We ran r2SCAN ΔSCF on a complex of F substituting for O and As substituting for Si in α-quartz silica (P3221, no. 154) (charge 0, atom: F with 1 Si at 1.58 Å, part of the defect) (remark: such values missed their lab check, which had only other elements) and found that its F 1s core-level shift with respect to F_O in the +1 charge state is -4.22 eV, its initial-state term of ΔEB(F 1s) (reference: F on the O site, defect charge +1) is -4.42 eV and its final-state component of the F 1s CLS (vs. F_O with q = +1) is 0.20 eV.